Computed values

Ca2PtTe (Fm-3m) was studied in DFT (r2SCAN), where its magnetic moment per atom equals 0.00 μB per atom. TiGeO4 (I41md) was studied in DFT (r2SCAN), where its magnetic moment per atom equals 0.00 μB per atom. Pb2BiBrCl6 (Immm) was studied in r2SCAN+rVV10 (remark: without LO-TO splitting), where its ω_max(Γ) equals 249 cm-1. BiCd2VO6 (Cmc21) was studied in DFT (r2SCAN), where its hydrostatic piezoelectric coefficient dh equals 2.4 pC/N, its algebraically smallest principal piezoelectric strain constant under a polar-axis field equals -0.9 pC/N, its maximum shear piezoelectric coefficient equals 10.0 pC/N and its maximum thickness-shear mode (TSM) coupling k² equals 2.4 %. LiLaBiSb (P4/nmm) was studied in DFT (r2SCAN), where its r2SCAN resistivity of a square wire of width 8 nm at room temperature equals 70.1 μΩ cm. Within r2SCAN+rVV10, K2PtSe2 (Immm) is found to have a formation energy per atom of -1.06 eV atom⁻¹. Within DFT (r2SCAN), BaTl3 (Cmcm) is found to have a magnetic moment per atom of 0.00 μB per atom. SrAlTcO6 (F-43m) was studied in DFT (r2SCAN), where its average volume per atom equals 11.8 Å³/atom. Th2Te4O11Cl2 (P-1) was studied in r2SCAN+rVV10, where its minimum optical phonon frequency at q = 0 equals 40 cm-1, its ω_max(Γ) with LO–TO splitting equals 885 cm-1 and its smallest principal static dielectric constant equals 9.04. YIrH4 (Cmcm) was studied in DFT-PBEsol, where its theoretical density equals 8.72 g/cm³ and its electronic DOS g(EF) equals 0.23 per eV per atom. CaHgO2 (R-3m) was studied in DFT (r2SCAN), where its electron effective mass equals 0.64 m0. Li4H (R-3m) was studied in DFT (r2SCAN), where its average volume per atom equals 15.2 Å³/atom.